{"formula": "Ag2BeSiS4", "sg": "I-4", "xc": "r²SCAN", "mean atomic volume [Å³/atom]": 19.1}
{"formula": "Sc3Rh3SiP2", "sg": "P-62m, #189", "xc": "r²SCAN", "mean atomic volume [Å³/atom]": 15.2}
{"formula": "Nb2C", "sg": "P-3m1", "xc": "r²SCAN+D4", "mean atomic volume [Å³/atom]": 14.1}
{"formula": "Mg2PbN", "sg": "P6_3/mmc, #194", "xc": "r²SCAN", "mean atomic volume [Å³/atom]": 17.5}